{"formula": "MgZnO2", "sg": "P4/mmm, tetragonal", "case": "+2.4% equibiaxial strain in (001)", "xc": "MS2", "volume [A^3/atom]": 10}